r2SCAN shifted to the HSE06 gap + spin-orbit coupling run on SrBiNpO6 (P-31c) finished: RI (long-wavelength limit) = 2.17, optical dielectric constant = 4.71, n at 589 nm = 2.29, Δn (long-wavelength limit) = 0.291, Δn at 589 nm = 0.362, energy at which direct absorption first reaches 1 per micrometre = 2.66 eV
r2SCAN+rVV10 run on Mn3TlS6 (P-3m1) finished: magnetization M = 0.96 μ_B/atom
r2SCAN+U run on MnP4O12 (P21/c) finished: number of 3d electrons per manganese atom in filled states = 4.7, occupied Mn 3d band center relative to the valence band maximum = -4.63 eV, number of 3p electrons per phosphorus atom in filled states = 1.1, occupied P 3p band center relative to the valence band maximum = -6.06 eV, number of 2p electrons per oxygen atom in filled states = 5.0, occupied O 2p band center relative to the valence band maximum = -3.27 eV
r2SCAN run on BiGeF7 (P21) finished: second-order elastic constant C46 = 1.2 GPa
r2SCAN run on NpTa2N5 (Cmcm) finished: energy above the convex hull = 80 meV per atom, E_coh = 6.80 eV per atom, crystal density = 10.04 g/cm^3, formation energy per atom including spin-orbit coupling = -1.287 eV per atom
r2SCAN run on NpInK2O6 (Fm-3m) finished: average Bader volume of K = 17.4 Å^3, average Bader volume of In = 11.6 Å^3, average Bader volume of Np = 12.9 Å^3, average Bader volume of O = 14.3 Å^3
r2SCAN+rVV10 run on SnSrOSe (Pnma) finished: cell volume per atom = 24.0 Å³ per atom
HSE06 run on CuYCaS3 (Pnma) finished: calculated E_g = 2.09 eV